Calculated properties

According to DFT-r2SCAN, Cr in an interstitial position (Cr$_{i}$) in α-AlF$_{3}$ (remark: may be far off, from a poor partition) has a Bader charge of the Cr atom in charge state +2 of 1.63 e and a Bader charge of the Cr atom in charge state +1 of 0.97 e.
According to r2SCAN+rVV10, Cr in an interstitial position (Cr$_{i}$) in ZnTe has a Bader charge of the Cr atom in charge state +2 of 0.95 e and a Bader charge of the Cr atom in charge state +1 of 0.76 e.